Calculated properties

the reaction CH2C(O)CCO* + O* → CHC(O)CCO* + OH* on Ir(211) / r2SCAN+rVV10//rev-vdW-DF2 (remark: the same calculation in rev-vdW-DF2 missed its lab check) / ΔE‡ from the separately adsorbed reactants 1.76 eV
the reaction Ru(dmbd)(CO)3* + O* → Ru(CH3C(CH)C(CH2)CH3)(CO)3* + OH* on Ru(10-11), dmbd: 2,3-dimethylbutadiene / RPBE//rev-vdW-DF2 / ΔE‡ from the separately adsorbed reactants 1.60 eV
surface reaction MoH2(ads) + H(ads) → MoH(ads) + H2(ads) on Mo(111) / rev-vdW-DF2 (remark: this method missed its lab check; the top lies below the separated reactants or products) / ΔE‡ from the separately adsorbed reactants 1.03 eV
surface reaction CH2C(O)CHCCHCH(ads) + O(ads) → CH2C(O)CHCCHC(ads) + OH(ads) on Rh(111) / r2SCAN+rVV10//rev-vdW-DF2 (remark: the same calculation in rev-vdW-DF2 missed its lab check; the slab's lower magnetic state isn't used) / ΔE‡ from the separately adsorbed reactants 1.62 eV